## S substituting for O near the interface of amorphous HfO2 on single-layer MoS2, a-HfO2 side, 1.4 Å from interface 2, site with 3 Hf nearest neighbors
HISS results
remark: one site in one model; includes a wider rearrangement of the stack; the same calculation in HSE06 missed its lab check
CTL (+2/0) referenced to the VBM of single-layer MoS2: 1.89 eV

## extra oxygen atom in an interstitial position near the boundary between Al2O3 (amorphous) and MoS2 (monolayer), a-Al2O3, 2.1 Å from interface 1, neighbours 1 Al + 1 O at q = +2, 2 Al + 1 H at q = -2
HSE06+D3(BJ) results
remark: one site in one model; a metastable level; the defect moves or rebonds away from this site; this method missed its lab check
CTL (0/-1) referenced to the VBM of single-layer MoS2: 1.75 eV
(0/-1) defect level below EC of 1L MoS2: 0.37 eV
thermodynamic transition level ε(0/-1) relative to the valence band maximum of amorphous Al2O3: 2.38 eV
trap depth below the conduction band of amorphous Al2O3, 0/-1 transition: 3.06 eV
CTL (-1/-2) referenced to the VBM of single-layer MoS2: 0.56 eV
(-1/-2) defect level below EC of 1L MoS2: 1.56 eV